[LAK on r2SCAN geometries] low-density amorphous InGaZnO4 (4.75 g/cm³), O atom (neighbours Ga at 1.88 Å (which has 4 O), In at 2.04 Å (4 O), In at 2.19 Å (4 O); 3.09 Å from the defect) at an O vacancy (charge +2; the missing O was bonded to 1 In, 1 Ga and 1 Zn; nearest metals In at 2.4 Å, Zn at 2.5 Å, Ga at 3.0 Å, Ga at 3.4 Å and Zn at 3.8 Å) (remark: such values missed their lab check; a learned potential made the glass; includes a lasting rearrangement of the glass): ¹⁷O quadrupole coupling constant (C_Q) = 4.41 MHz, EFG tensor asymmetry = 0.80